Calculated properties

We ran rVV10 on C2INO (P-1) and found that its bulk modulus B_0 is 9 GPa.
We ran SevenNet-0 (machine-learned potential) on intermetallic La2Pt2Zn (Immm) (remark: doubtful: it relaxed to a cell whose proportions differ from the given one's by over 8%) and found that its bulk modulus B_0 is 86 GPa.
When Ba2As2O7 (Imma) is calculated with SevenNet-l3i5 (machine-learned potential), the bulk modulus B_0 is 123 GPa.
We ran PET-OMAD-S+D3(BJ) (machine-learned potential) on ZrTeS4 (C2/m) and found that its bulk modulus B_0 is 42 GPa.
When intermetallic Zr4NiPd (P4/mmm) is calculated with PBEsol, the bulk modulus B_0 is 133 GPa.
We ran PET-OMat-S (machine-learned potential) on Mg3HgS2Te2 (P3m1) and found that its bulk modulus B_0 is 40 GPa.
When SrCa2NAs (P4/mmm) is calculated with PET-MAD-S 1.6+D3(BJ) (machine-learned potential), the bulk modulus B_0 is 62 GPa.
When MgSc3O (Pmmm) is calculated with SevenNet-l3i5 (machine-learned potential) (remark: doubtful: it relaxed to a cell whose proportions differ from the given one's by over 8%), the bulk modulus B_0 is 74 GPa.
We ran HSE06 on ordered Sr3As1.5P0.5 (Cm) (remark: doubtful: it relaxed to a cell whose proportions differ from the given one's by over 8%) and found that its bulk modulus B_0 is 29 GPa.
We ran MACE-MPA-0 (machine-learned potential) on Ba3OSe2 (P-3m1) and found that its bulk modulus B_0 is 39 GPa.
We ran r2SCAN on the cobalt arsenide Co5As (Cmmm) (remark: doubtful: it relaxed to a cell whose proportions differ from the given one's by over 8%) and found that its bulk modulus B_0 is 129 GPa.
We ran PBEsol on the silver chromium indium oxide Ag2CrInO4 (C2/m) (remark: not the ground state) and found that its bulk modulus B_0 is 141 GPa.
When CsSnGaF6 (P1) is calculated with CAM-B3LYP, the bulk modulus B_0 is 18 GPa.
When Ba3Hg2Cd2As4 (P-3m1) is calculated with MACE-MPA-0 (machine-learned potential), the bulk modulus B_0 is 38 GPa.
When GeSnS2Te2 (P3m1) is calculated with rVV10, the bulk modulus B_0 is 33 GPa.
We ran MACE-MPA-0 (machine-learned potential) on Au2InAlS2Se2 (P1) and found that its bulk modulus B_0 is 21 GPa.
We ran SevenNet-0 (machine-learned potential) on CuPt7Ge2 (Cm) and found that its bulk modulus B_0 is 169 GPa.
We ran vdW-DF-cx on the tungsten indium oxide WInO4 (Cmmm) and found that its bulk modulus B_0 is 189 GPa.
When ordered Al0.75Ga0.25N (Cm) is calculated with r2SCAN, the bulk modulus B_0 is 209 GPa.
When BaCaZn2Cd2 (P-3m1) is calculated with PBEsol, the bulk modulus B_0 is 37 GPa.
We ran PBEsol on the cesium sodium mercury selenide CsNaHgSe2 (I-4m2) and found that its bulk modulus B_0 is 22 GPa.
We ran SevenNet-l3i5 (machine-learned potential) on the niobium nickel silicide NbNiSi (Imma) and found that its bulk modulus B_0 is 229 GPa.
We ran LDA on the strontium gold oxide Sr2AuO4 (I4/mmm) and found that its bulk modulus B_0 is 137 GPa.
We ran PET-MAD-S 1.6 (machine-learned potential) on Mg3ZnSe4 (R-3m) and found that its bulk modulus B_0 is 69 GPa.